First-principles data

| compound | symmetry | case | observed | method | remark | result |
|---|---|---|---|---|---|---|
| Ti₃S₂SeTe₃ | No. 146 | - | - | rev-vdW-DF2 | - | R at 589 nm 44.30 %; refractive index at 589 nm 2.875; absorption index k at 589 nm 2.373; refractive index at 193 nm 1.466; absorption index k at 193 nm 1.392 |
| zirconium ruthenium silicide ZrRuSi | No. 189 | +4.5% uniaxial strain along [11-20] | - | LAK | doubtful: the k-mesh, or the interpolation on it, may be too coarse | R at 589 nm 52.40 %; refractive index at 589 nm 4.233; absorption index k at 589 nm 2.861 |
| Mg₄Pt₂GaSn intermetallic | No. 187 | - | - | r2SCAN | - | R at 589 nm 49.56 %; refractive index at 589 nm 2.833; absorption index k at 589 nm 2.788; refractive index at 193 nm 1.302; absorption index k at 193 nm 1.755 |
| V₇Ni intermetallic | No. 139 | - | - | rSCAN | - | R at 589 nm 65.00 %; refractive index at 589 nm 2.607; absorption index k at 589 nm 4.097; refractive index at 193 nm 0.704; absorption index k at 193 nm 2.333 |
| copper tin antimonide Cu₃Sn₂Sb | No. 123 | - | - | TM | - | R at 589 nm 78.42 %; absorption index k at 589 nm 5.081; refractive index at 193 nm 0.613; absorption index k at 193 nm 2.254 |
| spinel TiS₂ | - | +2.25% shear strain between [001] and [110] | unstrained TiS2 (P-3m1): refractive index 3.79 (at 589 nm, only one index listed) | r2SCAN | - | R at 589 nm 43.62 %; refractive index at 589 nm 2.558; absorption index k at 589 nm 2.343; refractive index at 193 nm 0.984; absorption index k at 193 nm 1.780 |
| Bi2SiN2O2 | P-3m1 | - | - | GW (G₀W₀@r²SCAN) | - | R at 589 nm 25.46 %; refractive index at 589 nm 3.035; absorption index k at 589 nm 0.065; refractive index at 193 nm 2.086; absorption index k at 193 nm 1.635 |
| Ba₂Ag₆In intermetallic | No. 164 | - | - | r2SCAN | - | R at 589 nm 65.97 %; refractive index at 589 nm 1.733; absorption index k at 589 nm 3.592; refractive index at 193 nm 0.960; absorption index k at 193 nm 1.512 |
| Pb8S3O2SeTe2 | Pmm2 | - | - | PBEsol | - | R at 589 nm 48.55 %; refractive index at 589 nm 4.581; refractive index at 193 nm 0.946; absorption index k at 193 nm 1.828 |
| HfRhIn₅ intermetallic | No. 123 | at 2 GPa | - | r²SCAN-L | - | R at 589 nm 54.77 %; refractive index at 589 nm 3.267; absorption index k at 589 nm 3.269; refractive index at 193 nm 0.784; absorption index k at 193 nm 2.404 |
| MoIr | Pm-3m | - | - | PBEsol | - | R at 589 nm 64.10 %; refractive index at 589 nm 2.718; refractive index at 193 nm 1.053 |
| AgAuGa8 | C222 | - | - | PBEsol | - | R at 589 nm 81.86 %; refractive index at 589 nm 2.104; absorption index k at 589 nm 6.064; refractive index at 193 nm 0.539; absorption index k at 193 nm 1.887 |
| PdAuAg₂In₆ intermetallic | No. 3 | on the lattice of PdAuAg2Sn6 | - | PBEsol | - | R at 589 nm 83.58 %; refractive index at 589 nm 1.261; absorption index k at 589 nm 5.061; refractive index at 193 nm 0.576; absorption index k at 193 nm 1.664 |
| Au | - | +0.75% biaxial strain in the (111) plane | unstrained Au (Fm-3m): refractive index 0.21 (at 600 nm, 298 K, bulk sample) | r2SCAN | doubtful: two programs disagree under PBEsol | R at 589 nm 73.77 %; refractive index at 589 nm 0.663; absorption index k at 589 nm 2.709; refractive index at 193 nm 1.688 |
| zirconium gallium silicide Zr₆GaSi | No. 187 | - | - | PBEsol | - | R at 589 nm 57.89 %; refractive index at 589 nm 3.361; absorption index k at 589 nm 3.592; refractive index at 193 nm 1.484; absorption index k at 193 nm 2.596 |
| AuZn₅ intermetallic | No. 65 | - | - | PBEsol | - | R at 589 nm 85.05 %; refractive index at 589 nm 1.294; absorption index k at 589 nm 5.418; absorption index k at 193 nm 1.852 |
| In₂AlBSb₄ | No. 38 | - | - | mTASK | - | R at 589 nm 32.59 %; refractive index at 589 nm 3.521; absorption index k at 589 nm 0.674; refractive index at 193 nm 1.228; absorption index k at 193 nm 2.488 |
| 4H-Ge | - | +4.5% shear strain between [11-20] and [1-100] | unstrained Ge (Fd-3m): refractive index 4.05 (at 3000 nm, 293 K) | TPSS | doubtful: the k-mesh, or the interpolation on it, may be too coarse | R at 589 nm 48.77 %; refractive index at 589 nm 4.747 |
| NiCo2Ge2 | Pmma | - | - | PBEsol | - | R at 589 nm 49.10 %; refractive index at 589 nm 2.582; absorption index k at 589 nm 2.732; refractive index at 193 nm 1.647; absorption index k at 193 nm 2.538 |
| BaCuZn₂ intermetallic | No. 160 | - | - | r2SCAN | - | R at 589 nm 69.87 %; refractive index at 589 nm 1.183; absorption index k at 589 nm 3.308; refractive index at 193 nm 0.827; absorption index k at 193 nm 1.508 |
| calcium mercury germanide CaHgGe | No. 129 | - | - | r2SCAN | - | R at 589 nm 58.95 %; absorption index k at 589 nm 3.641; refractive index at 193 nm 1.022; absorption index k at 193 nm 1.677 |
| Zr₄RuCo intermetallic | No. 97 | - | - | MVS | - | R at 589 nm 57.76 %; refractive index at 589 nm 3.431; absorption index k at 589 nm 3.586; refractive index at 193 nm 1.087; absorption index k at 193 nm 2.295 |
| MnB4 | Pnnm | - | - | r2SCAN | - | R at 589 nm 39.90 %; refractive index at 589 nm 3.863; refractive index at 193 nm 2.094; absorption index k at 193 nm 1.923 |
| yttrium lutetium phosphide Y₄LuP₅ | No. 87 | - | - | PBEsol | - | R at 589 nm 37.78 %; refractive index at 589 nm 3.137; absorption index k at 589 nm 1.748; refractive index at 193 nm 1.854; absorption index k at 193 nm 2.262 |